crystal & case & functional & remark & migration barrier of the Ir vacancy (along [-101]) [eV] & migration barrier of the Ir vacancy (along [1-21]) [eV] & migration barrier of the Ir self-interstitial (along [-101]) [eV] & migration barrier of the Ir self-interstitial (along [1-21]) [eV] \\
\hline
Ir self-diffusion along the coincidence interface of Ir(111) with Al-terminated α-Al2O3(0001) & near-coincidence 3:1 cell, rotated through 30°, Al$_{2}$O$_{3}$ layer under -1.1% and -1.1% in-plane strain & DFT-PBEsol & the same calculation in r2SCAN missed its lab check; an idealized interface; the cell's two interfaces act on each other across the thin layer & 2.53 & 2.53 & 2.38 & 2.38 \\